DFT results

Task: estimate the binary-encounter-Bethe (BEB) theory on Hartree-Fock orbitals with an ωB97M-V threshold result for gaseous CF4 (name: carbon tetrafluoride) (remark: not checked against measurements; its ionization threshold is unsure).
Answer: electron-impact TICS at 500 eV 3.50 Å² and electron-impact TICS at 1000 eV 2.26 Å²

Task: estimate the r2SCAN+rVV10 on r2SCAN geometries result for an extra Zn atom in organosilicate glass (SiCOH) with CH2 as a quarter of its bridges (q = 0, average of the lowest-energy sites of the cells) (remark: not checked against measurements; the glass is a bond-switching model).
Answer: E_sol vs. bulk Zn 1.21 eV and formation energy with μ_Zn set to the energy of an isolated Zn atom -0.48 eV

Task: estimate the ωB97M-V//ωB97X-D3(BJ) result for gaseous MgCp (name: (cyclopentadienyl)magnesium).
Answer: Mg 3s character of the orbital vacated on vertical ionization 88 %, fraction of the orbital vacated by vertical ionization not spanned by the occupied free-atom shells 7 % and r_rms of the orbital vacated on vertical ionisation 1.9 angstrom

Q: What does r2SCAN give for the As_Si-V_O complex in α-quartz SiO2 (spin magnetic moments of 1 and 0 μB in charge states +2 and +1, respectively, metastable in charge state +1) (remark: it has rearranged away from the named sites; an unsure charge correction; such energies were too low in their lab check)?
A: The Eem for electron capture at q = +2 (vertical, if radiative) is 5.10 eV and the vertical valence-band-to-defect transition energy, initial charge +2 is 1.51 eV.

Task: estimate the r2SCAN result for the Si_In-H_i complex in c-In2O3 (charge +2, C1 symmetry, local vibrational mode: the 7th highest of 7, mainly a stretch of O-Si).
Answer: proportion of the vibrational mode's kinetic energy carried by an O neighbour 1.69 Å away from the Si of the defect (greater share of 2 such neighbours) 0.38, fraction of the mode's kinetic energy on an O atom 1.69 Å from the defect's Si (smaller fraction of 2 such atoms) 0.22, proportion of the vibrational mode's kinetic energy localised on the silicon of the defect 0.22, fraction of the mode's kinetic energy on one O atom 1.67 Å from the defect Si atom 0.07 and displacement angle θ relative to ⟨100⟩ (defect Si) 22 degrees

Task: estimate the HSE06 on r2SCAN geometries result for a Zn atom (bonded to 3 O; to 4 O without the defect; 2.95 Å from the defect) at an O vacancy holding two H (charge 0; as two H on metals; the missing O was bonded to 1 In and 3 Zn; nearest metals Zn at 1.9 Å, In at 2.0 Å, Zn at 2.1 Å, Zn at 2.9 Å and Zn at 3.1 Å) in a-InGaZnO4 at a low density of 4.75 g/cm³ (remark: such values missed their lab check; a learned potential made the glass).
Answer: ⁶⁷Zn quadrupolar coupling constant C_Q 47.2 MHz

Q: What does transition-state theory on HSE06-D3(BJ)//r2SCAN+rVV10 give for the reaction [C4H10N]* + HfCl4 → Cl* + [C4H10N]HfCl3 at a full inhibitor layer of butylamine (bound by BuNH2 + OH* → C4H10N* + H2O; 4.2 per nm²), less one molecule per cell, on a-HfO2 with a surface OH coverage of 6.7 per nm² (in-plane cell area 1.19 nm², pressure of the gas 10 Pa) (remark: not checked against measurements; from a constrained structure, not a true saddle; in the adsorbed product the ligand only bridges to the surface; one patch of a glass that a learned potential made; the constraint may raise the top; the products lie above the transition state; with estimated vibrations)?
A: The log10 of the net rate per site in s⁻¹ at 150 °C, ignoring competing reactions is -3.5, the log10 of the net rate per site in s⁻¹ at 250 °C, ignoring competing reactions is 0.7 and the log10 of the net rate per site in s⁻¹ at 350 °C, ignoring competing reactions is 3.1.

Q: What does LAK on r2SCAN geometries give for a Ga atom (bonded to 4 O at 1.82 to 1.85 Å) in a-InGaZnO (In:Ga:Zn = 1:3:2) (quenched sample no. 4, free of defects) (remark: such values missed their lab check; a learned potential made the glass)?
A: The quadrupole interaction constant C_Q of the ⁷¹Ga nucleus is -11.7 MHz.

Task: estimate the r2SCAN+rVV10 result for polar orthorhombic (Pca21) HfO2 with Al on 12.5% of the cation sites, Ge on 6.25% of the cation sites and compensating vacancies on 3.12% of the O sites (stress-free, one quasi-random Hf26Al4Ge2O62 cell, single domain, axis 1 the long one and 3 along the polarization as counted from fluorite) (remark: not checked against measurements; the polar phase is strongly distorted).
Answer: e33 -1.12 C/m², e31 -1.18 C/m², e32 -1.10 C/m², e15 -0.52 C/m² and e24 0.24 C/m²

Task: estimate the PBEsol result for Sc-doped anatase TiO2 with 1 Sc on the Ti sublattice and 1 H at interstitial sites per 8 f.u. (lowest-energy configuration found, zero stress, space group Cm, ideal anatase axes with a ≤ b) (remark: not checked against measurements).
Answer: unit-cell dimension a 3.790 angstrom, lattice constant b 3.801 angstrom, cell parameter along the c axis 9.681 angstrom, volume per f.u. 34.87 Å³ and largest deviation of α, β or γ from 90° 0.2 degrees

Q: What does PBEsol give for pseudomorphic cobalt on gold (110) (remark: the same calculation in r2SCAN+rVV10 missed its lab check on wetting; two layers have merged into one denser, buckled layer; includes a change of the substrate itself; a form with a torn or sheared substrate is lower)?
A: The ΔEf (ML 2) per atom vs. unstrained bulk metal is 0.87 eV.

Task: estimate the r2SCAN result for an O atom (bonded to 2 In and 2 Zn; 3.75 Å from the defect) at an O vacancy holding one H (charge -1; as H on metal; the missing O was bonded to 3 In; nearest metals In at 1.5 Å, In at 2.2 Å, Ga at 2.5 Å, In at 2.7 Å and In at 3.5 Å) in a-InGaZnO (In:Ga:Zn = 3:1:2) (remark: such values missed their lab check; a learned potential made the glass; it may ionize in a larger cell; metals trap two of the electrons, and in HSE06 such forms are almost never as stable as charge +1; includes a lasting rearrangement of the glass).
Answer: ¹⁷O NMR quadrupolar coupling parameter C_Q -1.03 MHz and EFG asymmetry parameter η 0.80